First-principles data

At the r2SCAN+U level, Na2Ca6Mn8H3Si15BO45 in P1, no. 1 shows a bulk modulus of 93 GPa.

According to r2SCAN meta-GGA, LaMnSb2 in P4/nmm has a bulk modulus of 63 GPa.